Simulation summary

compound; symmetry; system; method; E_vac − E_VBM [eV]
Pd₃CaBa₂O₆; No. 69; (010) slab, terminated by half a plane of Ba, with Ba beneath, from the bulk band edges; HSE06; 2.63
Ga₂InN₃; No. 36; (310) slab, InGa₂N₂-terminated, with N beneath, from the bulk band edges; HSE06; 6.09
CdAg₂SiSe₃S; No. 8; (001) slab, terminated by half a plane of Ag, with 2 Se beneath, from the bulk band edges; HSE06; 5.30
ordered Sr₀.₅Ca₀.₅Se; No. 166; (101̄7) slab, terminated by half a plane of Sr, with Se beneath, from the bulk band edges; r2SCAN+rVV10; 4.40
Sr3Nb2O8; R-3m; (0001) surface, ending in Sr over 3 O, from the bulk band edges; HSE06; 5.19
ordered Rb₀.₅Li₀.₅F; No. 15; (010) slab, terminated by 2 Li, with F beneath, from the bulk band edges; r2SCAN; 7.14
Ba3GdInS6; R-3c; (05-54) surface, ending in S over S and S, from the bulk band edges; r2SCAN+rVV10; 5.32
BaMoOF4; Pbcm; (010) surface, ending in 3 F over Ba, from the bulk band edges; r2SCAN+U; 4.78
Ni3GeS4; C2; (100) surface, ending in NiGe over S, from the bulk band edges; r2SCAN; 4.61
Cu₃Ga₂Se₆O₁₈; No. 14; (001) slab, terminated by O (out of SeO), with half a plane of O, Se (out of SeO) and 2 O beneath, from the bulk band edges; r2SCAN; 7.49
Al2TeS2; I41md; (100) surface, ending in Al over S and Al2Te2S2, from the bulk band edges; HSE06; 5.60
MgGeSb₂; No. 122; (001) slab, terminated by half a plane of Sb, with MgGe beneath, from the bulk band edges; HSE06; 5.01
tetragonal FeLaAsO; -; (102) slab, FeO-terminated, with As beneath, from the bulk band edges; r2SCAN; 3.58
SrYScTe4; P2/m; (111) surface, ending in Te over SrYScTe2, from the bulk band edges; r2SCAN+rVV10; 4.76
LaB2O4Cl; P-1; (011) surface, ending in O over BO, from the bulk band edges; HSE06; 8.02
GeSiS₃; No. 14; (010) slab, S-terminated, with Ge beneath, from the bulk band edges; HSE06; 6.67
SnSr₂; No. 62; (001) slab, Sr-terminated, with Sn beneath, from the bulk band edges; HSE06; 2.58
Ga₄BaO₇; No. 176; (0001) slab, BaO-terminated, with Ga beneath, from the bulk band edges; HSE06; 5.33
NbRhCa₂O₆; No. 14; (001) slab, Ca₂O₂-terminated, with 2 O beneath, from the bulk band edges; r2SCAN; 3.37
AgCd2AlTe4; I-42m; (110) surface, ending in Te over 2 Cd, from the bulk band edges; r2SCAN+rVV10; 5.49
Ag₂TeO₃; No. 14; (100) slab, Ag₂O-terminated, with TeO beneath, from the bulk band edges; r2SCAN; 5.21
LaP₇; No. 14; (011) slab, terminated by P (out of LaP₂), with half a plane of P, 2 P, LaP (out of LaP₂) and 2 P beneath, from the bulk band edges; HSE06; 5.62
MnSc2S4; Fd-3m; (100) surface, ending in half a plane of Mn over Sc2S4, from the bulk band edges; HSE06; 6.31
Mo₂K₃Br₉; No. 176; (0001) slab, K-terminated, with 3 Br beneath, from the bulk band edges; r2SCAN+U+rVV10; 6.48
AlPt₂Ti₂Sb; No. 122; (001) slab, terminated by half a plane of Pt, with Ti₂AlSb beneath, from the bulk band edges; HSE06; 4.88
AlCaNaF₆; No. 150; (101̄0) slab, F-terminated, with F, F and NaCaAl beneath, from the bulk band edges; r2SCAN; 9.81
Ba4TiP4; P-43n; (100) surface, ending in 2 Ba over 2 P (out of Ba4P2), Ti, Ba4P2, 2 Ba, 2 P, 4 P, 2 Ba, 3 Ti, 2 Ba and 6 P, from the bulk band edges; HSE06; 2.58
Tl₂CO₃; No. 12; (201) slab, Tl-terminated, with O beneath, from the bulk band edges; r2SCAN+rVV10; 5.59
Tl₂Te₃; No. 15; (001) slab, terminated by half a plane of Te, with Te and Tl beneath, from the bulk band edges; r2SCAN+rVV10; 4.81
Ag₃SbO₄; No. 91; (110) slab, AgO-terminated, with SbO₂ beneath, from the bulk band edges; r2SCAN; 5.61
Ir₂NbScSb₂; No. 31; (001) slab, terminated by half a plane of Ir, with ScSb beneath, from the bulk band edges; HSE06; 4.27
InYO₃; No. 185; (112̄0) slab, O-terminated, with 2 O, 3 In, 2 O, O and Y₆O₆ beneath, from the bulk band edges; HSE06; 6.64